Simulation summary

| crystal | space group | theory | shear modulus of a randomly oriented polycrystal [GPa] | aggregate Young's modulus [GPa] | Poisson's ratio (polycrystalline average) | elastic tensor component C11 [GPa] | elastic tensor component C12 [GPa] | elastic tensor component C13 [GPa] |
|---|---|---|---|---|---|---|---|---|
| Ba4Ru3O10 | Cmce | RPBE | 34.5 | 91.1 | 0.321 | 144 | 66.0 | 51.5 |